DFT results

ordered Ge0.5SiSn0.5C [P3m1, trigonal]; optB88-vdW; DOS near E_F (about ±0.4 eV) 0.133 states/eV per atom
TaC [P63mc, hexagonal], P-on-C substitution (site 1 of 2), sublattice concentration 1/16; GGA-PBE; DOS near E_F (about ±0.4 eV) 0.451 states/eV per atom
PtLi2H2 [I4/mmm, tetragonal]; GGA-PBE; DOS near E_F (about ±0.4 eV) 0.095 states/eV per atom
Zr2CN [R-3m], Cl substituting for C, 1 in 8; GGA-PBEsol; DOS near E_F (about ±0.4 eV) 0.276 states/eV per atom
TiSnS4 [P2/m, monoclinic], Ta-on-Ti substitution, sublattice concentration 1/4; rev-vdW-DF2 (remark: doubtful: the average over energy may be far from the value at the Fermi level itself, and can even change the other way); DOS near E_F (about ±0.4 eV) 0.213 states/eV per atom
ordered Sn0.25Si0.25Ge0.5 [P-4m2, tetragonal], Ga-on-Si substitution, doped with 25% gallium; r²SCAN; DOS near E_F (about ±0.4 eV) 0.183 states/eV per atom
Cr3Si-type Nb3Sb, As-on-Sb substitution, sublattice concentration 1/8; r²SCAN; DOS near E_F (about ±0.4 eV) 0.657 states/eV per atom
Zr2CSi [Pmc21, orthorhombic]; PW91; DOS near E_F (about ±0.4 eV) 0.301 states/eV per atom
Nb2CN [P3m1], Ta substituting for Nb (site 1 of 6), 16.7% Ta; GGA-PBEsol; DOS near E_F (about ±0.4 eV) 0.394 states/eV per atom
TiMo3CN3 [P3m1]; GGA-PBEsol; DOS near E_F (about ±0.4 eV) 0.451 states/eV per atom; spin polarization P close to the Fermi level -5.19 %; largest single-site spin moment (m_max) 0.285 Bohr magnetons; formation energy referenced to the P-6m2 phases of TiMo3N4 and TiMo3C4 38.16 meV per atom
BaGa2Au3 [P-3m1, trigonal]; GGA-PBEsol; DOS near E_F (about ±0.4 eV) 0.417 states/eV per atom
ordered Ta0.5Nb0.5C [C2/m, monoclinic], Mo-on-Nb substitution, doped with 25% molybdenum; r²SCAN+SOC; DOS near E_F (about ±0.4 eV) 0.287 states/eV per atom
NbWS4 [P-6m2], neutral W vacancy, 24-atom cell; optB88-vdW; DOS near E_F (about ±0.4 eV) 0.671 states/eV per atom
ordered PtGe0.25Si0.75 [Pm, monoclinic], Sb-on-Si substitution (site 3 of 3), sublattice concentration 1/12; GGA-PBE; DOS near E_F (about ±0.4 eV) 0.279 states/eV per atom
Ta2Nb2C3 [Cm, monoclinic]; GGA-PBE; DOS near E_F (about ±0.4 eV) 0.350 states/eV per atom
NbW2MoS8 [P3m1, trigonal], neutral Mo antisite on the W site (site 1 of 2), 36-atom supercell; PBE+D3(BJ) (remark: doubtful); DOS near E_F (about ±0.4 eV) 0.189 states/eV per atom